Computed values

compound; space group; method; result
BaAuSn3; I4mm; r2SCAN; "plasma frequency 4.5 eV; square root of the mean-square Fermi velocity 0.98 ×10⁶ m/s; N(E_F) for both spins 0.23 per eV per atom; electron-phonon interaction constant λ_el-ph 0.31; transport electron-phonon coupling constant 0.33; λ_tr-weighted median phonon energy 8.4 meV"
Nb3Au2; #139; PBEsol with spin–orbit coupling; "Drude plasma frequency in the a direction 4.6 eV; ħω_p,c 3.4 eV"
AgSe2; Pnnm; r2SCAN; "Drude plasma frequency in the a direction 5.1 eV; plasma energy ħω_p in the b direction 4.1 eV; ħω_p,c 4.4 eV"
SmPtAl; Pnma; r2SCAN; "Drude plasma frequency in the a direction 3.5 eV; plasma energy ħω_p in the b direction 3.7 eV; ħω_p,c 2.7 eV"